Calculated properties

When NbV3W2 (space group P3m1) is calculated with PET-MAD-S 1.6 (machine-learned potential), the transverse elastic wave velocity in the polycrystal is 2.144 km s⁻¹ and the Debye characteristic temperature from elastic data is 290.2 K.
When YIn2AlN4 (space group Pmm2) is calculated with HISS, the transverse elastic wave velocity in the polycrystal is 3.186 km s⁻¹ and the Debye characteristic temperature from elastic data is 437.9 K.
We ran GGA-PBEsol on In4PAsSb2 (space group Cm) and found that its transverse elastic wave velocity in the polycrystal is 2.054 km s⁻¹ and its Debye characteristic temperature from elastic data is 218.3 K.
We ran HISS on Al4PN3 (space group Pm-3m) and found that its transverse elastic wave velocity in the polycrystal is 6.905 km s⁻¹ and its Debye characteristic temperature from elastic data is 1046 K.
When AlPb3 (space group Pm-3m) is calculated with PET-OMAD-S (machine-learned potential), the transverse elastic wave velocity in the polycrystal is 0.923 km s⁻¹ and the Debye characteristic temperature from elastic data is 103.0 K.
When La2YMoO6 (space group P1) is calculated with CHGNet 0.3.0 (machine-learned potential) (remark: not the ground state), the transverse elastic wave velocity in the polycrystal is 2.041 km s⁻¹ and the Debye characteristic temperature from elastic data is 272.5 K.
When Ca2ZnTe2S (space group Immm) is calculated with GGA-PBEsol, the transverse elastic wave velocity in the polycrystal is 2.105 km s⁻¹ and the Debye characteristic temperature from elastic data is 235.9 K.
When Cs2CrF5 (space group P4/mmm) is calculated with GGA-PBEsol, the transverse elastic wave velocity in the polycrystal is 1.914 km s⁻¹ and the Debye characteristic temperature from elastic data is 229.6 K.